With DFT-HSE06, we obtain for the samarium zinc silicide Sm$_{2}$ZnSi (space group P4/mmm) a calculated band gap of 0.0 eV.

Calculations on Ge$_{4}$Sn$_{2}$Te$_{3}$Se$_{3}$ (space group C2/m) with BEEF-vdW yield a hole mass (harmonic mean over directions) of 0.087 m_e.

Calculations on the lithium yttrium lutetium sulfide Li$_{2}$YLuS$_{4}$ (space group I$\bar{4}$m2) with r2SCAN-L yield a median energy of the optical transitions of 6.180 eV.

Calculations on TaVMn (space group Imma) with DFT-r2SCAN (remark: doubtful: it includes the strain energy of another functional's geometry) yield a formation energy of -0.1 eV/atom.

With rVV10, we obtain for CmPd$_{3}$ (space group Pm$\bar{3}$m) a density of states within about 0.4 eV of the Fermi level of 0.541 states/eV per atom and a largest spin moment on one atom of 6.629 μB.

Calculations on the hafnium scandium cobalt antimonide Hf$_{3}$Sc$_{3}$CoSb$_{2}$ (space group P$\bar{6}$2m) with DFT-PBEsol yield a formation energy of -0.6 eV/atom.

With DFT-HSE06, we obtain for ScBiS3 (space group R3c) (+1% biaxial strain in the (0001) plane) (remark: doubtful) a mean electron effective mass of 0.60 m_e.

Calculations on intermetallic Ti$_{5}$Mo (space group P6/mmm) with MS0 yield a density of states within about 0.2 eV of the Fermi level of 1.040 states/eV per atom.

Experiment gives unstrained Sc2O3 (Ia-3) a bulk modulus of 154 GPa. With DFT-HSE06, we obtain for Sc2O3 (space group P63/mmc) (on the lattice of Ga2O3) a bulk modulus of 351 GPa.

With mBJ, we obtain for the lead tin sulfide Pb$_{3}$SnS$_{4}$ (space group C2/c) (uniaxial [001] strain of -0.5%) a calculated smallest direct gap of 0.750 eV.

With HSE06+D3(BJ), we obtain for the iron tungsten chloride FeWCl$_{7}$ (space group P1) a largest spin moment on one atom of 3.564 μB.

Calculations on Fe3As (space group Pm-3m) with MACE-MPA-0 (machine-learned potential) yield a bulk modulus of 125 GPa.

With HSE06+D3(BJ), we obtain for C$_{3}$H$_{6}$S (space group P2$_{1}$/c) (remark: doubtful: it includes the strain energy of another functional's geometry) a formation energy of -0.1 eV/atom.

Calculations on U$_{3}$O$_{8}$ (uranous-uranic oxide) (space group Cmmm) (under biaxial strain of +2.25% in the (010) plane) with WC yield a net magnetic moment of 0.2 μB/atom.

Calculations on Cu$_{2}$Ge$_{2}$SSe$_{3}$ (space group I4/mmm) (4 GPa) with PET-OMat-S (machine-learned potential) yield a volume of 18 Å³/atom.

With DFT-r2SCAN, we obtain for Sc$_{3}$SiSe$_{2}$ (space group C2/m) (C2/m site ordering) a formation energy of -1.6 eV/atom.

Calculations on Li7TaO6 (space group R3) (-0.5% biaxial strain in the (10-10) plane) with PET-MAD-S 1.6+D3(BJ) (machine-learned potential) yield an energy relative to the unstrained cell of 0.259 meV/atom and a mean in-plane stress, positive in tension of -1.005 GPa.

Calculations on intermetallic V$_{2}$Al$_{5}$Fe (space group P$\bar{4}$m2) with MACE-MPA-0 (machine-learned potential) (remark: not the ground state) yield a formation energy of -0.2 eV/atom.

With PET-MAD-S 1.6+D3(BJ) (machine-learned potential), we obtain for ordered Sc$_{0.6}$Ga$_{0.4}$N (space group I$\bar{4}$m2) (under biaxial strain of -1.2% in the (001) plane) a volume of 13 Å³/atom.

Calculations on CsCl-type lead monosulfide (6 GPa) with DFT-PBEsol yield a mean Fermi velocity of 5.901 10⁵ m/s.

With MACE-MPA-0 (machine-learned potential), we obtain for Rb4Al5In (space group Imm2) (-1% biaxial strain in the (001) plane) an energy relative to the unstrained cell of 0.870 meV/atom and a mean in-plane stress, positive in tension of -0.426 GPa.

With DFT-r2SCAN, we obtain for Ca$_{2}$Ni$_{3}$CuSnSi (space group P3m1) a volume of 19 Å³/atom.

With rVV10, we obtain for C$_{8}$H$_{12}$N$_{4}$ (space group P$\bar{1}$) (+2.4% [001] uniaxial strain, lateral dimensions fixed) an energy relative to the unstrained cell of 0.293 meV/atom and a uniaxial stress, positive in tension of 0.405 GPa.

With DFT-HSE06, we obtain for CsAsO$_{2}$ (caesium metaarsenite) (space group P3$_{1}$21) a formation energy of -1.4 eV/atom.

With DFT (LDA), we obtain for hexagonal diamond elemental silicon (under biaxial strain of -1.2% in the (11$\bar{2}$0) plane) an energy relative to the unstrained cell of 3.946 meV/atom and a mean in-plane stress, positive in tension of -2.704 GPa.

With rSCAN, we obtain for Ba2CoAuN (space group P4/mmm) a density of states within about 0.2 eV of the Fermi level of 0.449 states/eV per atom.

With mBEEF, we obtain for Y8Te3Se (space group Amm2) a density of states within about 0.4 eV of the Fermi level of 0.731 states/eV per atom.

Calculations on the hafnium copper fluoride HfCuF$_{6}$ (space group P$\bar{3}$) with DFT-r2SCAN (remark: doubtful: it includes the strain energy of another functional's geometry) yield an energy relative to the R-3 order of 137.8 meV/atom.

With r2SCAN+rVV10, we obtain for Hf4ZrS8Te2 (space group P3m1) a density of states within about 0.4 eV of the Fermi level of 0.220 states/eV per atom, a shear modulus (Hill average) of 23.38 GPa, a Young's modulus (Hill average) of 57.20 GPa, an elastic constant C11 of 123.2 GPa, an elastic constant C12 of 23.22 GPa and an elastic constant C13 of 9.51 GPa.

With AM05+U, we obtain for intermetallic Eu$_{2}$Zn$_{7}$Al (space group P$\bar{4}$m2) (remark: doubtful) a density of states within about 0.2 eV of the Fermi level of 0.563 states/eV per atom and a spin polarisation near the Fermi level of 2.83 %.

With vdW-DF3-opt2, we obtain for MgGeO2 (space group I4mm) (remark: doubtful: the cell is unstable against strain in DFT) an elastic constant C11 of 94.00 GPa, an elastic constant C12 of 113.3 GPa, an elastic constant C13 of 35.92 GPa, an elastic constant C33 of 94.22 GPa and an elastic constant C44 of 16.82 GPa.

Calculations on Sb$_{4}$MnSe$_{8}$ (space group R$\bar{3}$m) with PBEsol+DMFT yield a largest lasting moment of a d shell in the paramagnet of 4.059 μB and a largest instantaneous moment of a d shell of 4.149 μB.